DFT results

Compound; Symmetry; Case; Method; Remark; Result
Ca4Co3Ir3Pb2; R-3m; -; TASK; -; "density of states within about 0.4 eV of the Fermi level 0.678 states/eV per atom; spin polarisation near the Fermi level -30.78 %; largest spin moment on one atom 1.903 μB"
Ta6TiV3Ag2; I4mm; -; r2SCAN; doubtful; density of states within about 0.4 eV of the Fermi level 1.121 states/eV per atom
Mn2Co5Si; Pbam; -; vdW-DF2; doubtful: the cells may differ in a second way, such as a distortion that only some of them made, so their differences needn't come from the stated change; density of states within about 0.4 eV of the Fermi level 1.081 states/eV per atom
Fe2CoMn3; P2/m; -; HSE12s; -; "density of states within about 0.4 eV of the Fermi level 0.321 states/eV per atom; largest spin moment on one atom 3.887 μB"
Cu4SiGeTe6; Cm; -2.4% (100) biaxial strain; MS-PBEl; -; density of states within about 0.4 eV of the Fermi level 0.218 states/eV per atom
Mg6SiGe3; Imma; -; PBEsol; -; "density of states within about 0.4 eV of the Fermi level 0.309 states/eV per atom; energy relative to the Amm2 order 0.539 meV/atom"
InSb4S7; P-3m1; -; HSE06; -; density of states within about 0.4 eV of the Fermi level 0.220 states/eV per atom
Sn3Zn3Se4Te2; P3m1; on the lattice of Hg3Zn3Se4Te2; PBEsol; -; density of states within about 0.4 eV of the Fermi level 0.366 states/eV per atom